Computed values

loss of I from adsorbed Al(N(CH3)2)I to the Al-terminated (110) surface of D023 ZrAl3, leaving Al(N(CH3)2)* by RPBE//rev-vdW-DF2 (remark: this method puts whole depositions too far uphill) → surface reaction energy ΔE, each adsorbate in its own cell 0.28 eV
wurtzite-type ZnO with sodium substituted on 8.33% and indium on 8.33% of the cation sites, σ = 0, Zn40Na4In4O48 SQS (one configuration), lowest path found for P reversal of 48 f.u., no constraint on the path by r²SCAN+rVV10 → transition-state cell volume normalized per cation site 24.74 Å3, axial ratio c/a of the saddle-point configuration 1.551, theoretical E_g (at the transition state) 0.91 eV